First-principles data

## o-HfO2 in Pca21, complex of Mg incorporated on the Hf sublattice and Ti incorporated on the Hf sublattice, most stable geometry for each charge state
HSE06 results
remark: the pair may not be bound; the supercell may bias an open shell's anisotropy; not checked against measurements
lowest principal value of the elastic dipole (positive if it expands the crystal) (charge -3, Fermi level at the valence band top): -0.5 eV
middle principal value of the elastic dipole (positive if it expands the crystal) (charge -3, Fermi level at the valence band top): 7.5 eV
highest principal value of the elastic dipole (positive if it expands the crystal) (charge -3, Fermi level at the valence band top): 9.0 eV

## (101) surface of α-cristobalite SiO2 with 4.9 Q³ silanols/nm², band of the symmetric N-C stretch of CH3 bonded to N (mixed with the rock of CH3 bonded to N; Si-N stretch of N bonded to two C and Si; the higher in wavenumber of 2 such; one mode per cell) at the reacting site after the step O-H* + SiMe2(NMe2)2 → O-SiMe(NMe2)2* + CH4, 1.6 nm² surface cell
PBEsol results
remark: the product may have lower forms
mean length of the stretching bonds: 1.446 Å